Task: estimate the r²SCAN result for tetragonal FeInCu2Se4 (I-42m, No. 121).
Answer: DOS near EF (about ±0.2 eV) 0.288 states/eV per atom, spin polarization P close to the Fermi level -6.84 % and maximum site-projected spin moment 3.600 μ_B

Q: What does HSE give for the (10-10) facet of hexagonal Al3PdRh2Hf3 (P-62m, No. 189) (slab thickness = 6.2 Å)?
A: The DOS near EF (about ±0.2 eV) is 0.741 states/eV per atom.

Q: What does HSE give for the (110) facet of orthorhombic In2PSb (Amm2, No. 38) (slab thickness = 9.1 Å)?
A: The DOS near EF (about ±0.2 eV) is 0.215 states/eV per atom.

Task: estimate the r²SCAN result for the (001) facet of orthorhombic TaTiB3 (Cmcm, No. 63) (slab thickness = 7.7 Å).
Answer: DOS near EF (about ±0.2 eV) 0.368 states/eV per atom

Q: What does r2SCAN+rVV10 give for the (001) facet of monoclinic FeSc2C2 (C2/m, No. 12) (slab thickness = 10.8 Å)?
A: The DOS near EF (about ±0.2 eV) is 0.477 states/eV per atom, the spin polarization P close to the Fermi level is 2.07 % and the maximum site-projected spin moment is 1.694 μ_B.

Task: estimate the GGA-PBEsol result for rhombohedral In4PSb3 (R3m, No. 160).
Answer: DOS near EF (about ±0.2 eV) 0.051 states/eV per atom, Voigt–Reuss–Hill shear modulus 21.58 GPa, isotropic Young's modulus in the Voigt–Reuss–Hill (VRH) scheme 56.10 GPa, C11 78.42 GPa, C12 32.41 GPa and C13 27.73 GPa

Task: estimate the HSE result for 9R Li.
Answer: DOS near EF (about ±0.2 eV) 0.404 states/eV per atom and mean carrier speed at the Fermi energy 9.407 10⁵ m/s

Q: What does GGA-PBEsol give for Hf3PdNi2Al3 (P-62m)?
A: The DOS near EF (about ±0.2 eV) is 0.401 states/eV per atom.

Task: estimate the r2SCAN-L result for the (110) facet of cubic GaNiPdSc (F-43m, No. 216) (slab thickness = 10.9 Å).
Answer: DOS near EF (about ±0.2 eV) 0.631 states/eV per atom

Q: What does HSE12s give for the (110) surface of Heusler NbCo2Al (Fm-3m) (4.2 Å film)?
A: The DOS near EF (about ±0.2 eV) is 0.271 states/eV per atom, the spin polarization P close to the Fermi level is -43.93 % and the maximum site-projected spin moment is 1.782 μ_B.

Task: estimate the r²SCAN result for a (010) film of Ru2CuAl3 (about 12 Å thick ({110} on the underlying cubic axes), with Co for the outermost Ru).
Answer: DOS near EF (about ±0.2 eV) 0.329 states/eV per atom, spin polarization P close to the Fermi level 10.15 % and maximum site-projected spin moment 1.498 μ_B

Task: estimate the r²SCAN result for the (100) surface of D023 ZrAl3 (I4/mmm) (10.0 Å film).
Answer: DOS near EF (about ±0.2 eV) 0.375 states/eV per atom

Task: estimate the GGA-PBEsol result for trigonal BiLa3Se2 (P-3m1, No. 164).
Answer: DOS near EF (about ±0.2 eV) 0.484 states/eV per atom, Voigt–Reuss–Hill shear modulus 33.76 GPa, isotropic Young's modulus in the Voigt–Reuss–Hill (VRH) scheme 86.84 GPa, C11 111.7 GPa, C12 37.96 GPa and C13 54.69 GPa

Task: estimate the r²SCAN result for tetragonal Pd8Te (I4/mmm, No. 139).
Answer: DOS near EF (about ±0.2 eV) 0.980 states/eV per atom

Task: estimate the HSEsol result for the (110) surface of Ca2BiAs (P4/mmm) (7.5 Å film).
Answer: DOS near EF (about ±0.2 eV) 0.468 states/eV per atom

Task: estimate the HSE result for the (110) facet of tetragonal Ti5S4 (I4/m, No. 87) (slab thickness = 13.2 Å).
Answer: DOS near EF (about ±0.2 eV) 0.437 states/eV per atom